Computed values

With RPBE//rev-vdW-DF2, we obtain for adsorbed H2 on Rh(211) with preadsorbed Cl at 5.6 atoms/nm² (slab cell with a surface area of 1.07 nm²) (remark: the same calculation in rev-vdW-DF2 missed its lab check on clean surfaces) an adsorption energy (negative if bound) of -0.01 eV.
With r2SCAN ΔSCF on r2SCAN+rVV10 geometries, we obtain for a surface Hf atom (bonded to 6 O, and to Cl of the adsorbate; 1.1 Å below the adsorbate-free surface's top heavy atom; one of 2 alike) beside intact adsorbed Si2Cl6 on bare monoclinic-phase HfO2 (001) substrate (coverage 0.95 × 10¹⁴ cm⁻²) (remark: its lab check passed, but had no case like this; the surface is metastable, as it has a lower form; its calibration, in a metal, may not carry over; at best metastable, as a reacted form is lower; less sure for a transition metal in a compound) a core-level Hf 4f7/2 binding energy (from the vacuum level of the adsorbate-free surface, calibrated to one measured line) of 22.34 eV.
With r2SCAN on r2SCAN+rVV10 geometries, we obtain for the adsorbed product of the step WF6 → WF5* + F* on pristine InAs (110) facet (coverage 0.64 × 10¹⁴ cm⁻²) (remark: the product may have lower forms) a shift of the vacuum level by the adsorbate (relative to the adsorbate-free surface) of 0.70 eV.
With r2SCAN meta-GGA, we obtain for substitutional indium (In_Hf) near the interface in an amorphous HfO2-on-In2O3 stack, both layers amorphous (at a depth of 2.2 Å in amorphous HfO2 from interface 1, 6-fold coordinated by O) (remark: one site in one model; shallow levels aren't counted) a stable charge with the Fermi level at the VBM of amorphous In2O3 of 1 e and a stable charge with the Fermi level at the CBM of amorphous In2O3 of -1 e.
Calculations on a silicon substitutional on magnesium (Si_Mg) in normal spinel magnesium aluminium oxide (μ_i = μ_i(pure element) for every species) with HSE06 hybrid DFT (remark: not checked against measurements) yield a formation energy with Fermi level in mid gap of 0.95 eV, a most stable charge with Fermi level in mid gap of 2 e, a formation energy with Fermi level at valence band top (charge +2) of -6.23 eV and a formation energy with Fermi level at valence band top (charge 0) of 6.01 eV.
With TASK on r2SCAN+rVV10 geometries, we obtain for 2H-WSe2 (P63/mmc) with Mo on 4.17% of the W sites (6.7×10²⁰ cm⁻³) (bulk layered crystal, periodic array of neutral dopants, at the undoped r2SCAN+rVV10 lattice, no spin-orbit coupling) (remark: not checked against measurements) an energy of the conduction valley at 0.25 of the way from K to H relative to the band edge (undoped host) of 0.096 eV, a change on doping in the energy of the conduction valley at 0.25 of the way from K to H relative to the band edge of 0.014 eV, a depth of the valence valley at K below the valence band edge (undoped host) of 0.222 eV and a change on doping in the depth of the valence valley at K below the valence band edge of 0.002 eV.
With r2SCAN + T-matrix and Boltzmann transport, we obtain for interstitial Pt in β-Si3N4 (P63/m) (neutral, 1e20 defects/cm³, averaged over directions) (remark: this method missed its lab check; may not be converged in the phonon mesh; the change in the bonds probably reaches beyond the atoms calculated; this method makes the pure crystal's conductivity far too high) a lattice thermal conductivity at 200 K of 134 W/(m K), a lattice thermal conductivity at 400 K of 81.3 W/(m K) and a lattice thermal conductivity at 600 K of 56.6 W/(m K).
With PBEsol (partly with r2SCAN force constants) + T-matrix and Boltzmann transport, we obtain for Pt on Ga's site in ZnInGaO4 (R3m) (ordered model, charge -1, Pt relaxed off the site, no free-carrier scattering, 1e20 defects/cm³, averaged over directions) (remark: the same calculation in r2SCAN missed its lab check on dopants that give free carriers; the defect's scattering is probably a little low; the real, disordered material conducts heat much less well; probably a little high, from the phonon mesh) a reduction of the lattice thermal conductivity at 300 K of 30 % and an added thermal resistivity at 300 K of 18 m K/kW.
Calculations on an N atom (bonded to 5 Ti at 2.06 to 2.15 Å; 3.1 Å from the defect's centre; in the electrode's outer plane) at N on O's site (2.0 Å into the amorphous ZrO2 from the electrode's outer plane) in a stack of metal-insulator-metal stack (amorphous ZrO2, TiN(001) electrodes, O excess of 5.2 atoms/nm²) with r2SCAN ΔSCF (remark: atoms' shifts narrowly missed their lab check; one small model of the interface) yield a core-level N 1s binding energy (from the Fermi level, calibrated to one measured line) of 396.35 eV and a core-level N 1s binding-energy shift (relative to the mean line inside the electrode without the defect) of -0.93 eV.
With r2SCAN+rVV10, we obtain for a C atom (bonded to 2 H and 2 C) of intact adsorbed (3-aminopropyl)triethoxysilane on dried amorphous SiO2, with strained, exposed Si and 1.4 free OH per nm² (coverage 0.69 per nm²) (remark: one small patch, and a learned potential made the glass; the surface is metastable, as it has a lower form) a bond length C-H of 1.09 Å, a bond length C-C of 1.53 Å and a height above the adsorbate-free surface's top heavy atom of 0.4 Å.
With HSE06 hybrid DFT, we obtain for an O vacancy decorated with H and F near the interface of amorphous HfO2 on amorphous SiO2 (distance from interface 1 into the amorphous HfO2: 1.2 Å) (remark: one site in one model) a net spin moment (charge state +2) of 0.00 μB.
With binary-encounter-Bethe (BEB) theory on Hartree-Fock orbitals with an ωB97M-V threshold, we obtain for gaseous InHBr2 (name: dibromohydridoindium) (remark: this method missed its lab check) a peak total electron-impact ionization cross section of 12.2 Å².